Within ωB97X-D3(BJ), gaseous MgPh2⁻ (doublet, anion of: diphenylmagnesium) is found to have a Mg partial atomic charge (Hirshfeld) of 0.10 e, a Hirshfeld charge on each phenyl ligand of -0.55 e, a Hirshfeld spin on Mg of 0.81 and a Hirshfeld spin population on each phenyl ligand of 0.10.